Simulation summary

rev-vdW-DF2 gives PdV2S6 [C2/m, no. 12] an average volume per atom of 17 Å3/atom.
PBEsol predicts that Fe2Ni [Immm] (+2% biaxial strain in the (010) plane) has a lattice parameter along the a axis of 2.555 angstrom, a cell length b of 3.282 angstrom, a unit-cell parameter c of 7.962 angstrom, a density ρ of 8.474 g/cm³, a mean nearest-neighbour distance of 2.463 angstrom and a smallest first-neighbour distance of nickel of 2.463 angstrom.
PET-OMat-S (machine-learned potential) predicts that HfZr2In [P4/mmm, no. 123] (remark: without LO-TO splitting) has a highest phonon wavenumber at q = 0 (without LO–TO splitting) of 175 cm⁻¹.
r²SCAN+D3(BJ) gives TaWNb2S8 [P3m1] a heat of formation of -1.2 eV atom⁻¹.